Crystal  System  Theory  Remark  Areal density of contacts from the film's O to the electrode's Ti [per nm²]  Shortest length of contacts from the film's O to the electrode's Ti [Å]  Mean length of contacts from the film's O to the electrode's Ti [Å]  Areal density of contacts from the film's Zr to the electrode's Ti [per nm²]  Shortest length of contacts from the film's Zr to the electrode's Ti [Å]  Mean length of contacts from the film's Zr to the electrode's Ti [Å]
a shorted capacitor of polar (Pca21) Hf0.5Zr0.5O2 (001) between Ti-ended TiN(111) electrodes  8 cation planes thick, ordered alloy, rock-salt TiN strained to fit the film, abrupt single-domain model, polarization counted from cubic fluorite, with Ti in place of all the outermost cations at its top interface, polarized toward the top interface, at the interface that the polarization points away from  r2SCAN+rVV10  not checked against measurements; the film became distorted at an interface  22.7  2.08  2.16  13.9  2.90  3.47